First-principles data

At the r2SCAN with HSE06 band edges level, a substitutional Mg impurity at the Al site in yttrium orthoaluminate perovskite (remark: further charges may be stable) shows a (0/1-) defect level above the top of the valence band of 0.95 eV and a (0/1-) defect level below the bottom of the conduction band of 6.41 eV.
At the DFT-r2SCAN level, F on O's site next to Si on Hf's site in HfO2 [Pca21] (remark: some electrons of F_O–Si_Hf(-2) may be the host's own; some electrons of F_O–Si_Hf(-3) may be the host's own) shows a (2-/3-) defect level above the top of the valence band of 4.79 eV.
At the DD-RSH-CAM level, Si on V's site in V2O3(SeO3)2 [P21/c] (site 4e at 0.04 0.17 0.43) shows a (1+/0) defect level above the top of the valence band of 1.84 eV, a (1+/0) defect level below the bottom of the conduction band of 2.82 eV, a (0/1-) defect level above the top of the valence band of 2.59 eV and a (0/1-) defect level below the bottom of the conduction band of 2.07 eV.
At the DFT-HSE06 level, a substitutional Mg impurity at the Al site in grossite (calcium dialuminate) (Wyckoff site 8f, x = 0.12, y = 0.44, z = 0.74) (remark: further charges may be stable) shows a (0/1-) defect level above the top of the valence band of 1.03 eV and a (0/1-) defect level below the bottom of the conduction band of 4.80 eV.